DFT results

Calculations on the (11-20) surface of YZnAsO (R-3m) (9.8 Å film) with SevenNet-0 (machine-learned potential) yield a surface energy of 0.7 J/m². Calculations on the (110) surface plane of Zr2TiAu (P4/mmm) (slab thickness = 4.4 Å) with vdW-DF (remark: doubtful: it includes the strain energy of another functional's geometry) yield a surface energy of 1.6 J/m². With PET-OMAD-S+D3(BJ) (machine-learned potential), we obtain for the (010) surface plane of LaO2 (C2/m) (slab thickness = 4.1 Å) a surface energy of 0.8 J/m². Calculations on the (101) surface of Rh5Cu (P4/mmm) (7.8 Å film) with GGA-PBEsol yield a surface energy of 2.6 J/m². Calculations on the (10-10) surface of YZr2N3 (P-3m1) (14.2 Å film) with BEEF-vdW (remark: doubtful: it includes the strain energy of another functional's geometry) yield a surface energy of 2.6 J/m². With r²SCAN+SOC, we obtain for the (110) surface of cubic Rb3Bi (Fm-3m) (12.6 Å film) (remark: doubtful: it includes the strain energy of another functional's geometry) a surface energy of 0.2 J/m². With r²SCAN+D4, we obtain for the (010) surface plane of BaCu2Al (Pmmn) (slab thickness = 13.9 Å) (remark: doubtful: it includes the strain energy of another functional's geometry) a surface energy of 1.0 J/m². With SevenNet-0 (machine-learned potential), we obtain for the (101) surface plane of Sc3Rh2Pt (P4/mmm) (slab thickness = 9.1 Å) a surface energy of 1.7 J/m². Calculations on the (110) surface plane of Rb2PdF3Br (Amm2) (slab thickness = 3.6 Å) with r²SCAN (remark: doubtful: the cells may differ in a second way, such as a distortion that only some of them made, so their differences needn't come from the stated change) yield a surface energy of 0.2 J/m². Calculations on the (11-20) surface plane of Co3PdNi (R3m) (slab thickness = 5.1 Å) with HSE (remark: doubtful: it includes the strain energy of another functional's geometry) yield a surface energy of 1.5 J/m². Calculations on the (010) surface plane of Sr2ZnGeN (P21/m) (slab thickness = 5.6 Å) with optB88-vdW (remark: doubtful: it includes the strain energy of another functional's geometry) yield a surface energy of 1.0 J/m². Calculations on the (100) surface plane of La2Ni2Zn (Immm) (slab thickness = 6.5 Å) with HSE12s+SOC (remark: doubtful: it includes the strain energy of another functional's geometry) yield a surface energy of 1.0 J/m².